DFT results

Crystal	Space group	Case	Functional	Remark	Result
SbTiO3	P4mm	-	DFT (PBEsol)	-	formation energy -2.01 eV/atom
RhMo	R-3m	(0001)-plane biaxial strain: -1%	PBE+SOC	-	density of states within about 0.2 eV of the Fermi level 0.901 states/eV per atom; mean Fermi velocity 5.932 10⁵ m/s
Ti2PbSiO8	P3m1	at 1 GPa	DFT (PBEsol)	-	mean electron effective mass 0.79 m_e
ordered Hf0.25Zr0.75O2	Amm2	-	DFT (PBEsol)	-	mean electron effective mass 0.79 m_e
MgZnSi4O10	Amm2	-	DFT (PBE)	-	bulk modulus 172 GPa
ordered W0.5Mo0.5Al5	P312	at 16 GPa	RPBE+SOC	-	calculated band gap 0.00 eV
PdAg3	I4/mmm	-	PET-OMat-S (machine-learned potential)	without LO-TO splitting	highest zone-center phonon frequency 173 cm-1
AlIn4P3Sb2	Cm	-	DFT (PBEsol)	-	mean distance from the Al site to its 4 nearest neighbours 2.488 Å